Simulation summary

| Crystal | Case | Method | Remark | Thermochemical threshold energy at 0 K [eV] |
|---|---|---|---|---|
| dissociation of an isolated ZrCl3(O2CH) molecule into ZrCl2(O2CH) and Cl⁻ upon capture of a free electron | - | PBE0-D3(BJ)//ωB97X-D3(BJ) | not checked against measurements | 1.13 |
| gas-phase dissociative ionization e⁻ + SiCl2(SMe) → SiCl(SMe) + Cl⁺ + 2 e⁻ | - | CCSD(T)//ωB97X-D3(BJ) | not checked against measurements | 15.66 |
| SiH3⁻ formation from Mg(SiH3)Cl by gas-phase DEA with loss of neutral MgCl | - | ωB97M-V//ωB97X-D3(BJ) | not checked against measurements | 1.17 |
| gas-phase ion-pair formation e⁻ + AsCl2(SMe) → AsCl2⁺ + SMe⁻ + e⁻ | - | B2GP-PLYP-D3(BJ)//ωB97X-D3(BJ) | not checked against measurements | 9.36 |
| gas-phase electron-impact dissociative ionization e + SiHBr3 → SiBr3⁺ + H + 2e | - | ωB97M-V//ωB97X-D3(BJ) | not checked against measurements | 11.29 |
| process GeOCl(g) + e⁻ → GeCl(g) + O⁺(g) + 2e⁻ | - | ωB97M-V//ωB97X-D3(BJ) | not checked against measurements | 17.72 |
| the gas-phase dissociative electron attachment e⁻ + AsOCl3 → AsCl3⁻ + O | - | PBE0-D3(BJ)//ωB97X-D3(BJ) | not checked against measurements | 1.07 |
| gas-phase dissociative electron attachment e⁻ + InEt3 → InEt2 + C2H5⁻ | - | r2SCAN-D4//ωB97X-D3(BJ) | not checked against measurements | 2.56 |
| gas-phase dissociative electron attachment e⁻ + isoprene → CH3C(CH2)CHCH + H⁻ | parent molecule: 2-methyl-1,3-butadiene | PBE0-D3(BJ)//ωB97X-D3(BJ) | not checked against measurements | 3.98 |
| dissociation of an isolated ZrF4(NH3) molecule into ZrF3(NH3) and F⁻ upon capture of a free electron | - | B2GP-PLYP-D3(BJ)//ωB97X-D3(BJ) | not checked against measurements | 3.43 |
| gas-phase dissociative ionization e⁻ + Rh(MeCp)(C2H4)2 → Rh(C2H4)2⁺ + MeCp + 2 e⁻ | - | PBE0-D3(BJ)//ωB97X-D3(BJ) | not checked against measurements; a ground state's spin is unsure | 10.20 |
| dissociative electron attachment to gas-phase AsBr yielding Br⁻ and As | - | PBE0-D3(BJ)//ωB97X-D3(BJ) | not checked against measurements | -0.52 |
| process Ti(SiH3)Cl3(g) + e⁻ → Ti(SiH3)Cl2(g) + Cl⁺(g) + 2e⁻ | - | CCSD(T)//ωB97X-D3(BJ) | not checked against measurements; some of this molecule's thresholds have a large triples correction | 17.35 |
| process ReO2Cl(g) + e⁻ → ReOCl(g) + O⁺(g) + 2e⁻ | - | r2SCAN-D4//ωB97X-D3(BJ) | not checked against measurements | 20.69 |
| the gas-phase dissociative electron attachment e⁻ + TaCl4(OSiMe3) → TaCl4⁻ + OSiMe3 | - | B2GP-PLYP-D3(BJ)//ωB97X-D3(BJ) | not checked against measurements; a ground state's spin is unsure | 3.44 |
| gas-phase dissociative ionization e⁻ + Mo(MeCp)(CO)2(NO) → Mo(MeCp)(CO)2 + NO⁺ + 2 e⁻ | - | ωB97M-V//ωB97X-D3(BJ) | not checked against measurements; far from the other functionals | 12.44 |
| process InF3(CO)(g) + e⁻ → InF2(CO)(g) + F⁺(g) + 2e⁻ | - | ωB97M-V//ωB97X-D3(BJ) | not checked against measurements | 22.03 |
| gas-phase ion-pair formation e⁻ + RhCp(C2Me2) → RhCp⁻ + MeC≡CMe⁺ + e⁻ | C2Me2: 2-butyne | B2GP-PLYP-D3(BJ)//ωB97X-D3(BJ) | not checked against measurements; the double hybrid and the other functionals disagree | 11.71 |
| gas-phase dissociative ionization e⁻ + In(allyl)Me2 → In(allyl)Me⁺ + CH3 + 2 e⁻ | - | CCSD(T)//ωB97X-D3(BJ) | not checked against measurements | 8.57 |
| gas-phase dissociative electron attachment e⁻ + GeH(OMe) → GeH + OCH3⁻ | - | r2SCAN-D4//ωB97X-D3(BJ) | not checked against measurements | 2.24 |
| gas-phase electron-impact dissociative ionization e + InCl2(NSi2H6) → InCl(NSi2H6)⁺ + Cl + 2e | - | B2GP-PLYP-D3(BJ)//ωB97X-D3(BJ) | not checked against measurements | 11.11 |
| the gas-phase ion-pair formation e⁻ + AuMe2(PMe3) → AuMe2⁻ + PMe3⁺ + e⁻ | - | r2SCAN-D4//ωB97X-D3(BJ) | not checked against measurements | 6.25 |
| gas-phase dissociative ionization e⁻ + TeH(NMe2) → TeH⁺ + NMe2 + 2 e⁻ | - | r2SCAN-D4//ωB97X-D3(BJ) | not checked against measurements | 10.50 |
| the gas-phase dissociative electron attachment e⁻ + Htriaz → triaz + H⁻ | parent molecule: 1,3-diisopropyltriazene, triaz: the neutral radical of the 1,3-diisopropyltriazenido ligand | ωB97M-V//ωB97X-D3(BJ) | not checked against measurements | 3.16 |